Simulation summary

Compound	System	Method	Remark	Lower-bound estimate of the decadic logarithm of the uptake-rate ratio of TiN(100) to SiO$_2$ at 150 °C	Lower-bound estimate of the decadic logarithm of the uptake-rate ratio of TiN(100) to SiO$_2$ at 250 °C	Lower-bound estimate of the decadic logarithm of the uptake-rate ratio of TiN(100) to SiO$_2$ at 350 °C	log10(r_TiN(100)/r_SiO$_2$) upper bound (150 °C)	log10(r_TiN(100)/r_SiO$_2$) upper bound (250 °C)	log10(r_TiN(100)/r_SiO$_2$) upper bound (350 °C)
bare TiN(100) versus amorphous SiO2 with 4.1 OH per nm²	initial uptake of (1-ethyl-1,4-cyclohexadiene)(ethylbenzene)ruthenium after the inhibitor bis(dimethylamino)dimethylsilane (100 Pa; a layer with a one-molecule gap in each cell wherever it stays), precursor at 10 Pa	transition-state theory on optB88-vdW//r²SCAN+rVV10 (no better than guessing on published processes)	r2SCAN+rVV10 missed its lab check on sticking probabilities; first steps on ideal surfaces, not a film's selectivity; one patch of a glass that a learned potential made; the limits are for a further step that takes 1 s or no time; the reference surface relaxed to a lower form; the slab has a lower form; this approach missed its lab check on selectivity; uptake on SiO2 is rough; uptake on TiN(100) is rough	0.0	10.7	4.5	16.3	17.0	12.1